- single H substituting for one O in amorphous Sn–Zn oxide of composition Sn:Zn = 1:1, mean over sites, Fermi level at the conduction band minimum, against ½O2 and ½H2: HISS (remark: a learned potential made the glass; not checked against measurements) ΔEf (charge +1) 3.61 eV
- the gas-phase dissociative ionization e⁻ + AsH(OiPr)2 → AsH(OiPr)⁺ + OiPr + 2 e⁻: r²SCAN-D4//ωB97X-D3(BJ) (remark: not checked against measurements) thermodynamic threshold energy at 0 K 10.67 eV
- borosilicate glass with four B to 15 Si (modelled as Si30B8O72), reaction Si-O + HCl → Si-Cl + H-O of one molecule with one Si-O bond, at one 1.62 Å bond picked for a low transition state, with the attacked Si bonded to 4 O, and the leaving O to 1 B and 1 Si at an angle of 136° to the bond: transition-state theory on r²SCAN+rVV10 (remark: not checked against measurements; the glass is a bond-switching model; rough, as the saddle's unstable mode wasn't resolved; no tunnelling or back reaction) log10(A/s⁻¹) at 900 °C (ZPE term included in A) 11.2
- interstitial B near the interface of amorphous Al2O3 on amorphous InGa3Zn2O8, 1.4 Å into the amorphous InGa3Zn2O8 from interface 2, bonded to 4 O at charge +3, bonded to 1 Ga + 2 O at charge +1, Fermi level at the VBM of amorphous InGa3Zn2O8, against α-rhombohedral B: HISS (remark: one site in one model; includes a wider rearrangement of the stack; not converged with the cell's size; an unsure charge correction; its depth differs with its charge; not checked against measurements) ΔEf, charge state +3 -12.53 eV
- cubic Y2O3 (Ia-3), antimony incorporated on the yttrium sublattice, on the Y site with 6 O neighbours at a mean 2.28 Å, net spin 0 μB at charge -2 and 1 μB at charge -3: HSE06 (remark: it has rearranged away from the named sites; one charge is never the lowest (negative U); the host itself traps this carrier about as well) (-2/-3) charge transition level above the VBM 5.48 eV, (-2/-3) charge transition level below the CBM 0.18 eV
- NH3(ads) on CH2CHCH2-precovered Mo(321) with a CH2CHCH2 areal density of 2.7 × 10^14 cm⁻², 1.11 nm² cell: rev-vdW-DF2 smallest bond length between N of the adsorbate and Mo of the surface 2.31 Å, longest nitrogen-hydrogen bond length in the adsorbate 1.03 Å
- decomposition of surface-bound CH3CH2I to surface-bound C2H5 and I on Rh(111) with 3.0 coadsorbed PF3 per nm², 1.01 nm² cell: harmonic transition-state theory on RPBE//rev-vdW-DF2 (remark: any barrier to entering the layer is left out) log10 of the reactive uptake coefficient at 300 °C, excluding site blocking by the layer -9.8
- Ga on Si's site near the interface of SiO2 on the polar faces of Al0.25Ga0.75N, 3.7 Å into the amorphous SiO2 from interface 1, the metal face, (0001), of Al0.25Ga0.75N against SiO2, at a site bonded to 4 O: HSE06 (remark: one site in one model) total spin magnetization in charge state -1 0.00 μB, nearest-neighbour distance of the Ga atom (Ga–O), q = -1 1.741 Å, q_IAO(Ga), charge state -1 1.29 e
- amorphous InGaZnO_x (In/Ga/Zn molar ratio 1/1/4), O atom (bonded to 1 In, 1 Ga and 2 Zn; 3.63 Å from the defect) at interstitial H (charge -1; as a hydroxyl; nearest metals Zn at 2.4 Å, Ga at 2.6 Å, Zn at 2.6 Å, Ga at 2.7 Å and Zn at 2.8 Å): HSE06 on r²SCAN geometries (remark: such values missed their lab check; a learned potential made the glass; the structure isn't a minimum in HSE06; it may ionize in a larger cell; metals trap two of the electrons, and in HSE06 such forms are almost never as stable as charge +1; includes a lasting rearrangement of the glass) C_Q(¹⁷O) 3.12 MHz
- BiSbTe3 (P2/m), cobalt incorporated on the bismuth sublattice, an ordered alloy: DD-RSH-CAM (remark: a further charge may be stable; this method missed its lab check) maximum stable charge state, q_max 0.00 e, lowest stable charge state -1 e
- (111)-oriented silicon in which every top surface atom carries one H atom, etch step Br2(g) → Br (on a further Si) + Br (on a further Si), with the surface's Si-Si parted, and Si-H formed (the first reaction of Br2 near the Ge-Si back bond of (*Si)GeBr3), 1.15 nm² cell: rev-vdW-DF2//r²SCAN+rVV10 (remark: r2SCAN+rVV10 missed its lab check on barriers; another bond may react more easily) activation energy from the adsorbed state 0.72 eV, relative TS energy (separated reactants = 0) 0.28 eV, backward barrier 0.35 eV, effective activation energy Ea,eff (greatest rise from any state to any later state) 0.72 eV
- reaction Ir(C2H4)2(Cp)* → Ir(C2H4)(Cp)* + C2H4* on Ir(211) precovered with 7.7 NH per nm², 1.82 nm² cell: RPBE//rev-vdW-DF2 (remark: the barrier may be too high, as the path starts above the reactants' lowest state; the clean surface was searched harder than the layer; DFT didn't follow the whole path; the clean surface's value is doubtful) ΔETS relative to the clean surface (gas-phase reference for both) 4.71 eV